Calculated properties

Calculations on Si/Ti-terminated Ti5Si3(0001) with adsorbed CH3Cl with rev-vdW-DF2 (remark: the program warned about an electronic state; some starts fell apart, so it may be short-lived) yield a zero-point energy change on adsorption of 0.03 eV, a net Bader charge on the adsorbate of -0.05 e, a work function change on adsorption (one adsorbate per 1.44 nm²) of -0.49 eV and a highest harmonic wavenumber of the adsorbate of 3091 cm-1.
Calculations on Si-terminated PtSi(011) slab (axes b < a < c) carrying adsorbed NO with rev-vdW-DF2 yield a zero-point energy change on adsorption of 0.04 eV, a net Bader charge on the adsorbate of -1.71 e, a work function change on adsorption (one adsorbate per 1.58 nm²) of 0.24 eV and a highest harmonic wavenumber of the adsorbate of 688 cm-1.
Calculations on HN(CH3)2 adspecies on the Si termination of CoSi2(111) with rev-vdW-DF2 yield a zero-point energy change on adsorption of 0.08 eV, a net Bader charge on the adsorbate of -0.01 e, a work function change on adsorption (one adsorbate per 1.12 nm²) of -1.19 eV and a highest harmonic wavenumber of the adsorbate of 3285 cm-1.
Calculations on atomic Cl adsorbed on Mo(111) with rev-vdW-DF2 yield a zero-point energy change on adsorption of 0.02 eV, a net Bader charge on the adsorbate of -0.63 e, a work function change on adsorption (one adsorbate per 1.2 nm²) of 0.05 eV and a highest harmonic wavenumber of the adsorbate of 237 cm-1.
With rev-vdW-DF2, we obtain for the cyclo[C(CH2CH3)CH2CH2CH2CH] surface species on nickel (111) a zero-point energy change on adsorption of -0.08 eV, a net Bader charge on the adsorbate of -0.21 e, a work function change on adsorption (one adsorbate per 0.85 nm²) of -1.29 eV and a highest harmonic wavenumber of the adsorbate of 3008 cm-1.
With rev-vdW-DF2, we obtain for SiCl2I2 adspecies on the Si termination of Mo3Si(110) a zero-point energy change on adsorption of 0 eV, a net Bader charge on the adsorbate of -0.71 e, a work function change on adsorption (one adsorbate per 1.35 nm²) of 0.28 eV and a highest harmonic wavenumber of the adsorbate of 503 cm-1.
Calculations on SiBr3N(CH3)2* on the Si-terminated hexagonal MoSi2(10-11) surface with rev-vdW-DF2 yield a zero-point energy change on adsorption of 0.02 eV, a net Bader charge on the adsorbate of -0.02 e, a work function change on adsorption (one adsorbate per 1.07 nm²) of -0.17 eV and a highest harmonic wavenumber of the adsorbate of 3028 cm-1.
Calculations on CH3F adsorbed on C49 TiSi2(021) with Si termination (a < c < b setting) with rev-vdW-DF2 yield a zero-point energy change on adsorption of 0.02 eV, a net Bader charge on the adsorbate of -0.03 e, a work function change on adsorption (one adsorbate per 1.36 nm²) of -0.20 eV and a highest harmonic wavenumber of the adsorbate of 3034 cm-1.